Computed values

Task: estimate the rev-vdW-DF2 result for BeICl in Immm, no. 71.
Answer: calculated energy gap 4.25 eV